First-principles data

## CH3CHCH2 adsorbed on Rh(111) already carrying 9.9 CO adsorbates per square nanometre, 1.01 nm² surface supercell
rev-vdW-DF2 results
shortest C–Rh bond length between adsorbate and surface: 2.22 Å
maximum C–H bond distance in the adsorbate: 1.12 Å
maximum C–C bond distance in the adsorbate: 1.49 Å